transition-state theory on rev-vdW-DF2//r2SCAN+rVV10 run on amorphous SiO2 with 4.1 OH per nm², benzaldehyde adsorbed, 1.45 nm² cell (remark: not checked against measurements; one patch of a glass that a learned potential made; the slab has a lower form) finished: k_B T² d ln k_des/dT for molecular desorption at 250 °C = 1.15 eV, log10 of the molecular desorption rate constant in s⁻¹ at 150 °C = 4.7, log10 of the molecular desorption rate constant in s⁻¹ at 250 °C = 7.4, log10 of the molecular desorption rate constant in s⁻¹ at 350 °C = 9.2, log10 of the molecular desorption rate constant in s⁻¹ at 450 °C = 10.4